HSE06 at r2SCAN's lattice gives Ga on Si's site next to S on C's site in 4H-SiC in P63mc (4H polytype, charge +1, Cs symmetry, atom: the defect's S, with 3 Si and 1 Ga as neighbours) a largest wavenumber from the one-atom partial Hessian (rest of the lattice frozen) of 428 cm^-1.